Simulation summary

We ran HSE06 on an O atom (bonded to 1 Ga at 1.97 Å and 2 Hf at 2.09 to 2.16 Å; 2.5 Å from the defect's centre; 0.6 Å into the amorphous HfO2 from the interface) at an O vacancy (charge 0; 0.5 Å into the amorphous In3GaZn2O8 from the interface) in a stack of a-HfO2-coated a-In3GaZn2O8 (remark: one small model of the interface) and found that its O IAO charge (ground state) is -0.80 e.
We ran HSE06 on an O atom (bonded to 3 Zr at 2.03 to 2.27 Å; 1.7 Å from the defect's centre; 2.6 Å into the amorphous ZrO2 from the interface) at an O vacancy (charge 0; 4.1 Å into the amorphous ZrO2 from the interface) in a stack of amorphous ZrO2 on amorphous Al2O3 (remark: one small model of the interface; includes a wider rearrangement of the stack) and found that its O IAO charge (ground state) is -0.79 e.
We ran HSE06 on an O atom (bonded to 1 H at 0.96 Å, 1 Si at 1.67 Å and 1 Zr at 2.28 Å; bonded to the added H; 1.6 Å into the amorphous SiO2 from the interface) at interstitial H (charge +1; 2.0 Å into the amorphous SiO2 from the interface) in a stack of a-ZrO2-coated a-SiO2 (remark: one small model of the interface) and found that its O IAO charge (ground state) is -0.79 e.
When an O atom (bonded to 2 Si at 1.65 to 1.66 Å with an angle of 140°; 2.6 Å from the defect's centre; 2.9 Å into the amorphous SiO2 from the Si/SiO2 interface at the channel's upper face) at an O vacancy (charge 0; 2.2 Å into the amorphous SiO2 from the Si/SiO2 interface at the channel's upper face) in a stack of ZrO2/SiO2 (IL)/Si(001) is calculated with HSE06 (remark: one small model of the interface), the O IAO charge (ground state) is -0.91 e.